Simulation summary

compound; space group; case; theory; remark; isotropic hyperfine coupling constant of ¹⁷⁷Hf [MHz]; ¹⁷⁷Hf anisotropic hyperfine parameter b (A∥ = a + 2b) [MHz]
monoclinic HfO2; P21/c; S on O's site next to S on O's site, charge -1, spin 1/2, on the O site with 3 Hf at a mean 2.08 Å and the O site with 3 Hf at a mean 2.08 Å, about C1 symmetry, nucleus: Hf with 5 O at 2.08 to 2.38 Å and 2 S at 2.41 to 2.45 Å, with the most spin; r2SCAN on HSE06 geometries; "hardly checked against measurements for such a metal; the orbital term is left out, and may be large; the isotropic part lacks core polarization"; 39.1; 7.47